Calculated properties

sodium strontium lanthanum sulfide NaSr2LaS4 (P2/m, #10), neutral Na on the La site (Na_La), 32-atom supercell, referenced to the pure elements
functional: MACE-MPA-0 (machine-learned potential)
ΔE_f: 4.37 eV

Zr3CN2 (P-6m2, #187), substitutional Mo on the Zr site (Mo_Zr) (site 2 of 4), 16.7% Mo-doped
functional: LDA
density of states N(E) averaged over approximately E_F ± 0.4 eV: 0.358 states/eV per atom

intermetallic Sc6Zn5Sn, (010) film, roughly 7 Å in thickness, corresponding to a {110} face of the cubic parent
functional: PBEsol
density of states N(E) averaged over approximately E_F ± 0.2 eV: 0.992 states/eV per atom

InSbSSe2, neutral Se on the In site (Se_In) in a sheet, 35-atom supercell, referenced to the pure elements
functional: HSE06
remark: doubtful: it includes the strain energy of another functional's geometry
ΔE_f: 2.43 eV

cobalt aluminum silicide CoAlSi (F-43m, #216), substitutional Ga on the Co site (Ga_Co), 1-in-8 replacement
functional: HSE06
density of states N(E) averaged over approximately E_F ± 0.4 eV: 0.394 states/eV per atom

indium gallium aluminum oxide InGaAl2O6 (R3m, #160), substitutional Zn on the Ga site (Zn_Ga), 1-in-4 replacement
functional: r2SCAN+rVV10
cell spin magnetic moment: 1 μ_B
largest on-site spin moment: 0.374 μ_B

intermetallic Ta3WMn2(101) surface (P4/mmm, #123), 11.7-Å-thick slab
functional: SOGGA
density of states N(E) averaged over approximately E_F ± 0.2 eV: 0.765 states/eV per atom
spin polarization near the Fermi level: -1.60 %

SrGeOSe2 (P2_12_12_1, #19)
functional: PBEsol
formation energy from the elements: -1.46 eV/atom

In6AlAs4Sb3 (Cm, #8), substitutional Mg on the In site (Mg_In) (site 3 of 6), 1-in-18 replacement
functional: r2SCAN
substitution energy E_sub: -0.05 eV

CdHgMg4S4Se2 (Pm, #6)
functional: PET-OMAD-S (machine-learned potential)
transverse sound velocity v_t of the polycrystalline aggregate: 1.996 km s⁻¹
elastic-constant Debye temperature T_D: 230.6 K

Cd2HgSTe2 (I-4m2, #119), substitutional Sb on the S site (Sb_S), 1-in-5 replacement
functional: PBEsol
remark: doubtful: the moment doesn't fit the electron count, so bands are partly filled on this k-mesh
cell spin magnetic moment: 0.888 μ_B
largest on-site spin moment: 0.204 μ_B

barium strontium calcium telluride BaSrCa2Te8 (P422, #89)
functional: r2SCAN
hole effective mass (harmonic mean over directions): 0.348 mₑ
mixing enthalpy with respect to P4/nbm BaCaTe4 and P4/nbm SrCaTe4: 2.434 meV/atom